LiPtIn2 in No. 225 by GAM → average DOS within approximately ±0.2 eV of the Fermi level 0.233 states/eV per atom, avg. Fermi velocity v_F 11.74 10⁵ m/s
CuSiSO2 in Pmc21, at 4 GPa by r2SCAN+rVV10 → cell parameter a 2.907 Å, b lattice parameter 5.828 Å, lattice constant c 7.643 Å, ρ 3.993 g cm⁻³, avg. NN distance r_NN 1.799 Å
Al2Ga2P2NSb in No. 25 by r2SCAN → average DOS within approximately ±0.2 eV of the Fermi level 0.073 states/eV per atom
orthorhombic PtSi in Pnma, +4.5% shear strain between [010] and [100] by r2SCAN → lowest Γ-point phonon frequency excluding acoustic modes (imaginary reported as negative) -25.43 1/cm
Ca8SnGeP2 in No. 139, at 2 GPa by HSE06 → lowest Γ-point phonon frequency excluding acoustic modes (imaginary reported as negative) 76.28 1/cm
half-Heusler LiInGe by HSE06 → atomic volume 21.0 A^3/atom
ScZnAg2 in No. 99 by LDA → atomic volume 16.6 A^3/atom
InGaTe2S in No. 8 by MACE-MPA-0+D3(BJ) (machine-learned potential) → modulus of rigidity (Hill average) 12.16 GPa, Hill-averaged Young's modulus 31.85 GPa, highest Γ-point phonon frequency of the simulation cell 306.8 1/cm, E_mix (ref. InGaS3 and InGaTe3, both Cmc21) 43.79 meV per atom, ν (Hill average) 0.310
Li2AlGaI8 in No. 5 by r2SCAN+D3(BJ) → conduction-band effective mass 1.15 m0
SrRu2S4O2 in No. 5, +2% biaxial strain in the (001) plane by r2SCAN → average DOS within approximately ±0.2 eV of the Fermi level 0.448 states/eV per atom, strain energy 7.799 meV per atom, mean in-plane stress (negative in compression) 3.319 GPa
La3SnO in Pm-3m, +0.8% biaxial strain in the (001) plane by OFR2 → atomic volume 25.4 A^3/atom
Pb2NiF6 in No. 147 by LDA+U → calculated band-gap energy 4.17 eV
CdSnGeO2Br2 in No. 8 by rVV10 (remark: doubtful: the cell and its end members may not have kept one structure) → E_mix (ref. CdSn2O2Br2 and CdGe2O2Br2, both C2/m) 2.691 meV per atom
CsZnTlF4 in No. 107, +3% uniaxial strain along [001] by PBEsol (remark: without LO-TO splitting) → ω_max(Γ) 377 1/cm
Pb2LaTaO6 in No. 148 by HSE06 (remark: without LO-TO splitting) → ω_max(Γ) 775 1/cm
ZrPtPd2 in P4/mmm by PET-OMAD-S (machine-learned potential) → C44 105.1 GPa, ν (Hill average) 0.293, longitudinal wave velocity of the polycrystalline aggregate 4.880 km/s, polycrystalline transverse sound velocity 2.640 km/s, θ_D from elastic constants 350.2 K
Na2ThAu2Te4 in No. 12 by PBEsol (remark: doubtful) → ρ 7.406 g cm⁻³, cell parameter a 17.01 Å, conventional-cell β 92.27 °, ⟨d⟩ from the Na site to its 10 NNs 3.397 Å
Mg4SSeTe2 in No. 38 by r2SCAN (remark: without LO-TO splitting) → ω_max(Γ) 303 1/cm
ZrZnCu in No. 187, on the lattice of ZrAuCu by r2SCAN → phonon-induced electrical resistivity parallel to the basal plane at room temperature 103.8 uOhm cm, electron MFP at room temperature 2.115 nm
BaMgOS in No. 186 by PBEsol+U+D4 → atomic volume 21.7 A^3/atom
Ta4Mo in R-3m, +1.5% uniaxial strain along [11-20] by OFR2 → average DOS within approximately ±0.2 eV of the Fermi level 1.065 states/eV per atom, strain energy 1.993 meV per atom, stress along the uniaxial loading direction (positive for tension) 2.647 GPa
FeCoSn2Si2 in C2 by LDA → atomic volume 14.6 A^3/atom
Co4Ni in No. 71 by PBEsol → lowest Γ-point phonon frequency excluding acoustic modes (imaginary reported as negative) 122.7 1/cm
NiPbO3 in No. 148 by HSE06 (remark: doubtful: it relaxed to a cell whose proportions differ from the given one's by over 8%) → atomic volume 16.7 A^3/atom
BaZnGa in P-6m2 by HISS → atomic volume 29.6 A^3/atom
ordered Hf0.2Ti0.8S2 in No. 12 by r2SCAN+rVV10 → hole conductivity effective mass (directional harmonic mean) 0.249 m0
LaCoNiGa5 in No. 44 by r2SCAN → average distance between Ni and its 7 nearest neighbours 2.436 Å
Mg2HgZn5Se8 in No. 156, +3% uniaxial strain along [11-20], other dimensions held by PBEsol (remark: without LO-TO splitting) → ω_max(Γ) 318 1/cm
Sr3GeO4 in Amm2 by vdW-DF2 → ΔH_f -2.76 eV/atom
Hf4SnPbAs6 in I-42m, +1.6% biaxial strain in the (100) plane by r2SCAN → mean in-plane stress (negative in compression) 3.695 GPa
Nb2WMo3 in Cmm2 by vdW-DF3-opt1 → atomic volume 16.2 A^3/atom
CaSc2O4 in No. 227 by DD-r2SCANH+SOC → calculated E_g (direct) 7.065 eV